Calculated properties

[Hf(H₂NSO₃)(OH)₃(H₂O)₂] in water, distorted octahedral, singlet, ligand bound by 1 sulfuryl O; ligand, in any protonation state: sulfamate by ωB97M-V/SMD//B3LYP-D4 with no outer waters => IAO partial charge of Hf 1.72 e, total IAO charge on coordinated H₂NSO₃ -0.60 e, IAO group charge averaged over the water ligands 0.13 e, mean IAO charge of the hydroxo ligands -0.46 e, intrinsic atomic orbital (IAO) charge of the most positive hydrogen 0.437 e
aqueous [HfCl2(H2O)5]²⁺, distorted pentagonal bipyramidal, singlet by ωB97M-V/SMD//B3LYP-D4 with no outer waters => IAO partial charge of Hf 1.60 e, ⟨q_IAO⟩ of the Cl ligands -0.43 e, IAO group charge averaged over the water ligands 0.25 e, intrinsic atomic orbital (IAO) charge of the most positive hydrogen 0.459 e